{"compound": "near-interface O vacancy in Al2SiO5/GaN(0001)", "system": "3.0 Å into the amorphous Al2SiO5 from interface 1, the Ga face, (0001), of GaN against Al2SiO5, total charge 0, reaction: the O vacancy + H2 → 2 H on its cations", "method": "r2SCAN + transition-state theory with a kT/h prefactor", "remark": "one path at one site in one model; may include a change elsewhere in the stack; not checked against measurements", "log₁₀ of the forward reaction rate (s⁻¹) including zero-point energy at 125 °C": 2.8, "log₁₀ of the forward reaction rate (s⁻¹) including zero-point energy at 400 °C": 7.2, "log10 of the backward rate constant in s⁻¹, including ZPE correction, at 125 °C": -3.4, "log10 of the backward rate constant in s⁻¹, including ZPE correction, at 400 °C": 3.5}
{"compound": "cubic yttrium oxide", "space_group": "Ia-3, No. 206", "system": "vacancy–S complex (V(O)–S(O)), in the most stable geometry along its diffusion pathway", "method": "DFT (PBEsol)", "remark": "a rival form or path lies close; not checked against measurements", "algebraically smallest eigenvalue of P_ij, the elastic dipole tensor, in the +2 charge state with E_F at the valence-band edge (positive if the crystal expands) [eV]": 1.9, "intermediate principal double-force moment of the defect (elastic dipole, positive = expansive), charge +2, Fermi level at the top of the valence band [eV]": 10.9, "largest principal value of the elastic dipole tensor in charge state +2 with the Fermi level at the VBM (positive for lattice expansion) [eV]": 16.2}
{"compound": "a Ga vacancy near the interface of pseudomorphic Al0.25Ga0.75N on GaN(0001)", "system": "1.6 Å into the Al0.25Ga0.75N from interface 1, the Ga face, (0001), of GaN against Al0.25Ga0.75N, at a site bonded to 4 N", "method": "TASK", "remark": "one site in one model; the same calculation in HSE06 missed its lab check", "Hubbard U of the defect level, U_eff, with q = -1 as the middle charge state [eV]": 0.37, "Hubbard U of the defect level, U_eff, with q = -2 as the middle charge state [eV]": 0.50}
{"compound": "Si(100)-(2×1)-H phase with all dimers doubly occupied as H–Si–Si–H", "system": "band of the Hf-N stretch of N bonded to two C and Hf (mixed with the rock of CH3 bonded to N; symmetric N-C stretch of CH3 bonded to N; 2 modes per cell) at the reacting site after the step Si-H* + HfCp(NMe2)3 → Si-Hf(C5H5)(NMe2)2* + HNMe2, 1.2 nm² per periodic cell", "method": "r2SCAN+rVV10", "remark": "the product may have lower forms", "mean harmonic wavenumber weighted by IR intensity [cm^-1]": 541, "harmonic vibrational frequency upon H-to-D isotopic substitution [cm^-1]": 479}
{"compound": "anatase TiO2:Pb,Ta (1 Pb and 2 Ta at Ti sites, 16-formula-unit cell)", "system": "relaxed to zero stress, lowest-energy configuration sampled, SG P1", "method": "r2SCAN+rVV10", "remark": "not checked against measurements", "mean titanium–ligand distance [angstrom]": 1.933, "minimum bond length around Ti [angstrom]": 1.698, "effective CN of Ti atoms": 5.5, "greatest distance of any Ti atom from its ideal site [angstrom]": 0.32, "mean tantalum–ligand distance [angstrom]": 1.974, "minimum bond length around Ta [angstrom]": 1.889}
{"compound": "aqueous reaction of water with the SiGe model cluster SiH2(GeH3)-OH that breaks the Si–O bond", "system": "+3 explicit H2O, pure H2O, associative", "method": "LC-ωPBE-D3(BJ)/SMD//B3LYP-D4", "remark": "this method missed its lab check; in ωB97M-V/SMD it lies below a neighboring minimum, so is no barrier from that side", "G(TS1) − ΣG(isolated reactants) at 25 °C (Si–O bond formation and 2 H transfers) [kJ/mol]": 88.3, "G_rel of the second TS (Si–O bond rupture with 2 H transfers, 25 °C, isolated reactants = 0) [kJ/mol]": 87.7}
{"compound": "first transition state in aqueous cleavage of the Si-Ge bond of SiH(OH)2-GeH3 (cluster model of SiGe) by HF2⁻ with NH4⁺", "system": "3 further explicit waters, etchant at 1 mol/L, its parts already together, associative path; at this point: Si-F forms", "method": "B3LYP-D4/C-PCM", "interatomic distance r(Si-Ge) for the bond to the departing group [angstrom]": 2.387, "imaginary-mode frequency ν_i (magnitude) [cm^-1]": 120, "forming Si–F bond distance [angstrom]": 2.192, "attack angle relative to the bond to the leaving group [deg]": 82}
{"compound": "Ru(0001) with hcp-site O at one-quarter-monolayer coverage in a (2×2) arrangement", "system": "band of the antisymmetric Ru-O stretch of O bonded to four Ru (the lower in wavenumber of 2 such; one mode per cell) at the reacting site after the step RuCp2 → Ru(C5H5)* + C5H5*, 1.0 nm² per periodic cell", "method": "rev-vdW-DF2", "remark": "not checked against measurements; another conformer than in r2SCAN+rVV10; the product may have lower forms", "IR intensity per cell from the dynamic dipole normal to the surface [km/mol]": 0.0}
{"compound": "2H-aluminum nitride", "system": "vacancy–B complex (V(N)–B(Al)), charge +2, spin 1/2, about Cs symmetry, nucleus: Al with 3 N at 1.82 to 1.83 Å, 3.45 Å from the atom with the most spin", "method": "r2SCAN on HSE06 geometries", "²⁷Al quadrupolar coupling constant [MHz]": 26.4, "spin density integrated over the atom's Voronoi cell [electrons]": 0.132}
{"compound": "monoclinic gallium oxide", "system": "Ti–C complex (Ti(Ga)–C(O)), charge state +1, O site with 3 Ga neighbours at 1.84–1.94 Å and Ga site with 6 O neighbours at 1.94–2.07 Å", "method": "r2SCAN meta-GGA", "atoms-in-molecules (AIM) charge of one gallium atom 3.2 Å from the defect's center [e]": 2.00, "atoms-in-molecules (AIM) charge of one oxygen atom 3.7 Å from the defect's center [e]": -1.30, "atoms-in-molecules (AIM) charge of one oxygen atom 3.8 Å from the defect's center [e]": -1.30, "atoms-in-molecules (AIM) charge of one gallium atom 4.0 Å from the defect's center [e]": 1.98, "atoms-in-molecules (AIM) charge of one oxygen atom 4.5 Å from the defect's center [e]": -1.29, "atoms-in-molecules (AIM) charge of one oxygen atom 4.6 Å from the defect's center [e]": -1.29}
{"compound": "TS3 for H2O-mediated Si-O bond rupture in Si(OH)F2-OSiH3, a cluster representing SiO2, in aqueous solution", "system": "4 further explicit waters, in pure water, associative path; at this point: H transfer", "method": "ωB97M-V/SMD//B3LYP-D4", "Wiberg bond index of the Si–O bond to the leaving group": 0.44, "IAO partial charge of the central Si [e]": 1.96, "leaving-oxygen IAO charge [e]": -0.92}
{"compound": "Cl diffusion along the Σ17 (530)[001] symmetric tilt grain boundary in bcc Mo", "method": "DFT (PBEsol)", "remark": "the same calculation in r2SCAN missed its lab check", "E(substitutional Cl) − E(most stable Cl state there) [eV]": 0.00, "E(Cl_Mo + V_Mo pair) − E(most stable Cl state there) [eV]": 0.68, "relative energy of the Cl interstitial or interstitialcy, referenced to the most stable Cl state there [eV]": 0.14}
{"compound": "solid Mg2(thd)2(dmamp)2", "system": "molecular solid, P-1, 1 f.u. per primitive cell", "method": "rev-vdW-DF2", "lowest optical phonon frequency at Γ [cm^-1]": 25}
{"compound": "reactant complex of the gas-phase abstraction Ru(MeCp)2 + NH2 → Ru(cyclo[C(CH2)CHCHCHCH])(MeCp) + NH3", "system": "spin-1/2 state", "method": "PBE0-D3(BJ)//ωB97X-D3(BJ)", "remark": "not checked against measurements", "enthalpy at 298 K with respect to the infinitely separated reactants [kJ/mol]": -9.1}
{"compound": "HfSiO4", "space_group": "I41/amd", "system": "Pd on Hf's site", "method": "DD-RSH-CAM", "remark": "this charge state isn't settled", "distance between Pd and its nearest neighbor O in the -2 charge state [angstrom]": 2.18, "palladium displacement from the lattice site in the -2 charge state [angstrom]": 0.02, "distance between Pd and its nearest neighbor O in the -3 charge state [angstrom]": 2.25, "palladium displacement from the lattice site in the -3 charge state [angstrom]": 0.01}
{"compound": "cobalt", "space_group": "P63/mmc, No. 194", "system": "(2-1-10) facet, non-reconstructed, misoriented from (10-10), terraces capped by a narrowly spaced plane pair, second most energetically favorable edge termination at the PBEsol level, its lowest-coordination site being Co with 5 nearest neighbors", "method": "DFT (PBEsol)", "remark": "not checked against measurements", "work function Φ [eV]": 4.14, "measured": "Co (phase not stated): work function = 5 eV (clean surface in vacuum)"}
{"compound": "Hf0.5Zr0.5O2:Lu (Pca2₁, 6.25% cation-site substitution, 1.56% of O sites vacant for charge balance)", "system": "(111)-oriented film at -2% epitaxial strain, biaxial, one Hf15Zr15Lu2O63 special quasirandom structure, uniform switching through the Pbcm phase, oxygen ions passing through the cation planes", "method": "HSE06 on r2SCAN+rVV10 geometries", "remark": "not checked against measurements", "ΔE_sw (switching barrier) [meV per formula unit]": 167.9}
{"compound": "zirconium disilicide", "space_group": "Cmcm, No. 63", "system": "freestanding 1.19-nm-thick (110)-oriented thin film, 20 atomic planes thick, silicon outermost on each side, initially 0.37 Å from the silicon plane beneath", "method": "RPBE on rescaled r2SCAN geometries", "density of states at the Fermi level [states/(eV atom)]": 0.297}
{"compound": "alpha-quartz silica", "space_group": "P3221, No. 154", "system": "Cu–S complex (Cu(i)–S(O)), charge 0, spin 1/2, about C1 symmetry, nucleus: Si with 3 O at 1.63 to 1.66 Å, 1 Cu at 2.26 Å and 1 S at 2.42 Å, 2.26 Å from the atom with the most spin", "method": "DD-PBE0 on HSE06 geometries", "remark": "this charge is never the stable one; the isotropic part lacks core polarization", "Fermi-contact hyperfine coupling a for silicon-29 [MHz]": -468, "anisotropic HF interaction constant b for ²⁹Si (defined by A∥ = a + 2b) [MHz]": -25.8}
{"compound": "ditungsten carbide", "space_group": "P-31m, No. 162", "system": "Sn on the W site", "method": "RPBE on r2SCAN geometries", "remark": "not checked against measurements", "dissolution energy of Sn with elemental bulk Sn and W as reference states [eV]": 3.39}
{"compound": "a-In–Ga–Zn–O with cation ratio In:Ga:Zn = 1:4:1", "system": "O atom (bonded to 4 Ga; 3.62 Å from the defect) at interstitial H (charge +1; as a hydroxyl; nearest metals Ga at 2.4 Å, Ga at 2.4 Å, Ga at 2.8 Å, Zn at 3.0 Å and Ga at 3.1 Å)", "method": "r2SCAN meta-GGA", "remark": "not checked against measurements; a learned potential made the glass; without the cell's charged background, about 0.2 eV higher per unit of positive charge; with the core hole its sign may differ", "initial-state ΔBE(O 1s) vs. the O mean in the defect-free film [eV]": 0.52, "defect-induced initial-state shift in the O 1s binding energy of the same atom [eV]": 0.21}
{"compound": "α-arsenic telluride", "space_group": "C2/m, No. 12", "system": "Co on the As site, 4i Wyckoff site, 6 Te neighbours, mean distance 2.88 Å", "method": "DD-RSH-CAM", "remark": "this charge state isn't settled", "distance between Co and its nearest neighbor Te in the -1 charge state [angstrom]": 2.77, "cobalt displacement from the lattice site in the -1 charge state [angstrom]": 0.11}
{"compound": "reaction Hf(MeCp)2(CH3)* → Hf(MeCp)2* + CH3* on Si-terminated HfSi(210) (axes b < c < a)", "method": "harmonic transition-state theory on RPBE//rev-vdW-DF2", "log10 k_f(200 °C) in s⁻¹": 2.1, "log10 k_f(300 °C) in s⁻¹": 3.9, "log10 k_f(400 °C) in s⁻¹": 5.1, "lg(k_rev/s⁻¹) at 300 °C, site-normalised, unit coverages": 11.1}
{"compound": "gas-phase abstraction Ru(CH3)Cp(CO)2 + O → Ru(CH2)Cp(CO)2 + OH", "method": "transition-state theory with Eckart tunneling on ωB97M-V//ωB97X-D3(BJ)", "remark": "not checked against measurements; one step's saddle wasn't found in DFT", "log10 of the per-collision reaction probability at 100 °C in the high-pressure limit": -2.4, "log10 of the per-collision reaction probability at 200 °C in the high-pressure limit": -2.6, "log10 of the per-collision reaction probability at 300 °C in the high-pressure limit": -2.6, "log10 of the per-collision reaction probability at 400 °C in the high-pressure limit": -2.7}
{"compound": "Cl-for-O substitution in amorphous In-Zn oxide with 1 In to every 5 Zn", "method": "r2SCAN meta-GGA", "remark": "a learned potential made the glass; not checked against measurements; the sites that gave a value needn't be typical; some of the neutral vacancies are shallow in r2SCAN, and may ionise in a larger cell", "standard deviation over sites of the Fermi level, counted upwards from the conduction band minimum, at which the ion takes two electrons and parts into a neutral O vacancy and a distant ion (charge +1) [eV]": 0.21}
{"compound": "initially bare cubic TaN(100), then modified (added Cl: 10.4 per nm²)", "system": "recoil ejection of Cl from the surface, outermost Cl coordinated to 1 Ta of the surface, kicked straight out along the normal, lateral cell area 0.77 nm², 0 K", "method": "RPBE on r2SCAN geometries", "remark": "not checked against measurements", "E_removal (neutral Cl to infinite separation, unrelaxed) [eV]": 4.33}
{"compound": "surface formed by adsorbing HBr on bare GaN(10-10) at an areal density of 4.1 nm⁻²", "system": "0.99 nm² slab cell", "method": "r2SCAN+rVV10", "Q_Bader (mean) of added Br bound to 1 Ga [e]": -0.56, "mean length of the Br-Ga bonds formed by added Br with Ga coordination number 1 [angstrom]": 2.323}
{"compound": "Al4Sb3As", "space_group": "P-43m, No. 215", "system": "Ti on the Al site, chemically ordered alloy", "method": "DD-RSH-CAM", "remark": "this method missed its lab check", "highest stable defect charge state [e]": 0.00, "lowest charge state that is stable [e]": -1}
{"compound": "decomposition of adsorbed CH2C to adsorbed CH2 and adsorbed atomic carbon on Si/Ti-terminated Ti5Si3(0001)", "method": "harmonic transition-state theory on rev-vdW-DF2", "remark": "this method missed its lab check on barriers; the program warned about an electronic state; an adsorbed atom has sunk below the surface", "log10 k_f(200 °C) in s⁻¹": 12.3, "log10 k_f(300 °C) in s⁻¹": 12.5, "log10 k_f(400 °C) in s⁻¹": 12.6, "lg(k_rev/s⁻¹) at 300 °C, site-normalised, unit coverages": -10.6}
{"compound": "single Co atom adsorbed on Ta(110) at a biaxial strain of −3%", "method": "r2SCAN+rVV10", "remark": "not checked against measurements; functionals disagree on its spin", "lowest hopping diffusion barrier [eV]": 0.454}
{"compound": "gas-phase insertion pathway from TaF5 + SiF2 to Ta(SiF3)F4", "method": "ωB97M-V//ωB97X-D3(BJ)", "remark": "this method missed its lab check on transition metals' reaction enthalpies", "free enthalpy of reaction Δ_rG at 200 °C and 1 bar [kJ/mol]": -7.8, "free enthalpy of reaction Δ_rG at 300 °C and 1 bar [kJ/mol]": 8.7, "free enthalpy of reaction Δ_rG at 400 °C and 1 bar [kJ/mol]": 25.0}
{"compound": "rutile germanium dioxide", "system": "vanadium diffusing interstitially, path: the lowest for long-range travel along one line, charge +3", "method": "r2SCAN meta-GGA", "remark": "the supercell may bias an open shell's anisotropy; not checked against measurements", "migration energy E_m at ΔV/V_0 = -1.5% (hydrostatic) [eV]": 0.768, "migration energy E_m at ΔV/V_0 = +1.5% (hydrostatic) [eV]": 0.724, "diffusion barrier at -2% equibiaxial strain in the (001) plane [eV]": 0.846, "diffusion barrier at +2% equibiaxial strain in the (001) plane [eV]": 0.693, "E_m under [100] uniaxial stress at -1% strain (most favourable orientation) [eV]": 0.862, "E_m under [100] uniaxial stress at +1% strain (most favourable orientation) [eV]": 0.837}